Calculated properties

We ran a mean-field microkinetic model on r²SCAN+rVV10//rev-vdW-DF2 (worse than guessing on published processes) on a three-pulse ALD cycle of NiCp(NO) then HI then H2 depositing Ni thermally on Ni(111) (doses: 10 Pa for 2 s then 100 Pa for 10 s then 100 Pa for 10 s, with 5 s purges) (remark: this model missed its lab check; the model has no sink for the precursor's carbon, so any that stays limits growth; self-limited growth, with solid C favoured) and found that its net Ni GPC at 200 °C is 2.8 atoms/nm².
We ran a mean-field microkinetic model on rev-vdW-DF2 (worse than guessing on published processes) on three-step thermal ALD of NiSi on Ni,Si-terminated NiSi (010) (b < a < c) with Ni(PF3)4 first, SiH4 second and H2 third (doses: 10 Pa for 2 s then 100 Pa for 10 s then 100 Pa for 10 s, with 5 s purges) (remark: this model missed its lab check; no growth of NiSi; that may be false, as this functional puts deposition too far uphill) and found that its net Ni GPC at 400 °C is 0.00 atoms/nm² and its net Si GPC at 400 °C is 0.00 atoms/nm².